DFT results

When interstitial O near the interface of amorphous HfO2 on amorphous Al2O3 (0.1 Å into the amorphous Al2O3 from interface 2, bonded to 1 Al + 2 Hf + 1 O at charge 0, bonded to 1 Al + 2 Hf at charge -2) is calculated with HISS (remark: one site in one model; shallow levels aren't counted), the stable charge state at the a-HfO₂ VBM is 0.00 e and the stable defect charge for the Fermi level at the bottom of the conduction band of amorphous HfO₂ is -2 e.
We ran r²SCAN on an O vacancy with 2 La in place of 2 Hf beside it near the interface of amorphous HfO2 on amorphous SiO2 (1.2 Å into the amorphous HfO2 from interface 1) (remark: one site in one model; shallow levels aren't counted; a nearby site is lower; a lower state of another sort isn't counted) and found that its stable charge state at the a-HfO₂ VBM is 0.00 e and its stable defect charge for the Fermi level at the bottom of the conduction band of amorphous HfO₂ is -1 e.